DFT results

Crystal; Symmetry; experiment; Theory; Remark; Result
R-3m CuCrO2(01-12) on F-43m GaAs(110); -; -; r2SCAN+rVV10; -; "work per unit area to separate the interface into two free surfaces 0.631 J m⁻²; minimum distance across the interface d_min 2.05 Å; interfacial dipole -0.290 eV"
Ag(111) on W-ended WC(0001) (tungsten carbide structure); -; -; r2SCAN+rVV10; -; "reversible work per unit area to separate the interface into two free surfaces 2.89 J m⁻²; work of adhesion (limited to the metal's work of cohesion) 2.48 J m⁻²; θc 0 °; equilibrium interface separation deq 2.50 Å"
Fm-3m Ba2MgWO6(100) on Pm-3m SrTiO3(100); -; -; r2SCAN+rVV10 with HSE06 band edges; -; "valence band lineup (Ba2MgWO6 measured from SrTiO3) -0.495 eV; conduction band lineup (Ba2MgWO6 measured from SrTiO3) 0.458 eV"
monoclinic TiO(20-1) covered by face-centered cubic Al(100); -; -; r2SCAN+rVV10; -; "work per unit area to separate the interface into two free surfaces 1.85 J m⁻²; minimum distance across the interface d_min 2.43 Å; work function difference (Al minus TiO) 1.53 eV"
face-centered cubic Pd(111) deposited on trigonal GaPO4(10-10), lattice match 2; -; -; r2SCAN+rVV10 with HSE06 band edges; this method failed a lab check: a barrier's change between two metals on one substrate; "n-type SBH 1.97 eV; p-type SBH 4.74 eV"
I4/mcm Ta2Ni(110) on R-3 ZnSnF6(01-12); -; -; r2SCAN+rVV10; -; "minimum distance across the interface d_min 2.07 Å; interfacial dipole -2.10 eV"
hexagonal MoSe2(0001) with a tetragonal AlInP2(112) [zincblende (110)] overlayer; -; -; r2SCAN+rVV10 with HSE06 band edges; -; "valence band lineup (AlInP2 measured from MoSe2) -0.460 eV; conduction band lineup (AlInP2 measured from MoSe2) 0.326 eV"
low-BaSi2O5(100) covered by orthorhombic NiGe(101); -; -; r2SCAN+rVV10; this method failed a lab check: work of separation; work per unit area to separate the interface into two free surfaces 0.488 J m⁻²
β-Ga1.75In0.25O3/β-Al0.75In0.5Ga0.75O3, pseudomorphic on β-Ga1.75In0.25O3(010); -; -; a dielectric-dependent hybrid + spin-orbit coupling; this method failed a lab check: barrier for holes; valence band lineup (β-Ga1.75In0.25O3 measured from β-Al0.75In0.5Ga0.75O3) -0.0431 eV
Ag(111) on TiO2(001) (anatase structure); -; Ag on TiO2: Schottky barrier for electrons 0.9 eV (approximate, after annealing in air at 250 C for 1 h, I-V); r2SCAN+rVV10 with HSE06 band edges; -; n-type SBH 0.142 eV
tetragonal Cd4OS3; I-42m; -; DFT (r2SCAN); -; ΔEf -0.87 eV per atom
P4/nmm NaMgAs(001) on P63/mmc MoTe2(0001), fit 2; -; -; r2SCAN+rVV10; -; "work per unit area to separate the interface into two free surfaces 0.329 J m⁻²; minimum distance across the interface d_min 3.26 Å; interfacial dipole -1.06 eV"
tetragonal Y2BiO2(103) deposited on rhombohedral RbLaO2(10-14), lattice match 2; -; -; r2SCAN+rVV10 with HSE06 band edges; this method failed a lab check: a barrier's change between two metals on one substrate; "n-type SBH 1.54 eV; p-type SBH 3.20 eV"
β-Al0.25In0.25Ga1.5O3/β-AlGa0.75In0.25O3, pseudomorphic on β-Ga2O3(010); -; -; a dielectric-dependent hybrid + spin-orbit coupling; -; "conduction band lineup (β-AlGa0.75In0.25O3 measured from β-Al0.25In0.25Ga1.5O3) 0.622 eV; calculated band gap of β-Al0.25In0.25Ga1.5O3 5.02 eV; calculated band gap of β-AlGa0.75In0.25O3 5.73 eV"
single-layer WS2/AuIn2(111) interface; -; -; r2SCAN+rVV10 with HSE06 band edges; this method failed a lab check: a barrier's change between two contacts, against spectra; "n-type SBH 0.548 eV; p-type SBH 1.52 eV"
B1 MgO(100) covered by cubic CoGa(110); -; -; r2SCAN+rVV10; this method failed a lab check: work of separation; work per unit area to separate the interface into two free surfaces 0.599 J m⁻²
cubic BaSnO3(100) covered by cubic NaF(100); -; -; r2SCAN+rVV10; -; "work per unit area to separate the interface into two free surfaces 0.751 J m⁻²; minimum distance across the interface d_min 2.16 Å; interfacial dipole -1.17 eV"
tetragonal InGaSb2(100) [zincblende (110)] covered by hexagonal Ru2B3(10-10); -; -; r2SCAN+rVV10; this method failed a lab check: work of separation; work per unit area to separate the interface into two free surfaces 1.70 J m⁻²
NaPd4Zn8; I4/mmm; -; DFT (r2SCAN); -; "mass density 7.89 g/cc; decomposition energy (negative if stable) 46 meV per atom; cohesion energy 2.62 eV per atom; density of states at the Fermi energy 0.31 per eV per atom"
Cmc21 Bi2GeO5(110) on I-42d MgSiAs2(110); -; -; r2SCAN+rVV10; -; "work per unit area to separate the interface into two free surfaces 1.53 J m⁻²; minimum distance across the interface d_min 1.69 Å; interfacial dipole -1.95 eV"
F-43m GaSb(100) on Pm-3m SrTiO3(100); -; -; r2SCAN+rVV10 with HSE06 band edges; -; "valence band lineup (GaSb measured from SrTiO3) 3.46 eV; conduction band lineup (GaSb measured from SrTiO3) 0.740 eV"
hexagonal WSe2(0001) covered by monoclinic PbTi3O7(001); -; -; r2SCAN+rVV10; -; "work per unit area to separate the interface into two free surfaces 0.316 J m⁻²; minimum distance across the interface d_min 2.96 Å; interfacial dipole 0.118 eV"
1L-GeH/1L-SiH; -; -; r2SCAN+rVV10; -; "binding energy Eb 5.35 meV/Å²; interface spacing 1.96 Å; interfacial dipole 0.0248 eV"
tetragonal SrNb4O6(001) deposited on tetragonal Sr3Ti2O7(001); -; -; r2SCAN+rVV10 with HSE06 band edges; this method failed a lab check: a barrier's change between two metals on one substrate; "n-type SBH 0.391 eV; p-type SBH 3.06 eV"
orthorhombic MgTe2O5(001) covered by polar orthorhombic ZrO2(110); -; -; r2SCAN+rVV10; -; "work per unit area to separate the interface into two free surfaces 0.870 J m⁻²; minimum distance across the interface d_min 2.11 Å; interfacial dipole -0.0209 eV"
Fm-3m GeTe(100) on R-3m Sb2Te2Se(0001), fit 2; -; -; r2SCAN+rVV10; -; "work per unit area to separate the interface into two free surfaces 0.324 J m⁻²; minimum distance across the interface d_min 3.52 Å; interfacial dipole -0.00856 eV"
orthorhombic Rb2PtS2(011) with a cubic Xe(110) overlayer; -; -; r2SCAN+rVV10 with HSE06 band edges; -; "valence band lineup (Xe measured from Rb2PtS2) -4.60 eV; conduction band lineup (Xe measured from Rb2PtS2) -0.0388 eV"
chalcopyrite-type ZnSnSb2(110) with a cubic GaSb(110) overlayer; -; -; r2SCAN+rVV10 with HSE06 band edges; -; "valence band lineup (GaSb measured from ZnSnSb2) -0.0591 eV; conduction band lineup (GaSb measured from ZnSnSb2) 0.193 eV"
film of ZrGe on Si(111); -; -; DFT (r2SCAN); -; interfacial energy 0.865 J m⁻²
Ga0.875Al0.125As/Al0.4375Ga0.5625As0.5625P0.4375, pseudomorphic on GaAs(001); -; -; HSE06 + spin-orbit coupling; -; "conduction band lineup (Al0.4375Ga0.5625As0.5625P0.4375 measured from Ga0.875Al0.125As) 0.112 eV; valence band lineup (Ga0.875Al0.125As measured from Al0.4375Ga0.5625As0.5625P0.4375) 0.313 eV; calculated band gap of Ga0.875Al0.125As 1.44 eV; calculated band gap of Al0.4375Ga0.5625As0.5625P0.4375 1.86 eV"
fcc Cu(110) deposited on trigonal Te(10-10); -; -; r2SCAN+rVV10 with HSE06 band edges; this method failed a lab check: a barrier's change between two metals on one substrate; "n-type SBH 0.0758 eV; p-type SBH 0.336 eV"
InSb/InSb0.5625As0.4375, pseudomorphic on InSb0.5625As0.4375(001); -; -; HSE06 + spin-orbit coupling; a layer has next to no gap; "conduction band lineup (InSb0.5625As0.4375 measured from InSb) -0.418 eV; valence band lineup (InSb measured from InSb0.5625As0.4375) 0.316 eV; calculated band gap of InSb 0.116 eV; calculated band gap of InSb0.5625As0.4375 0.0143 eV"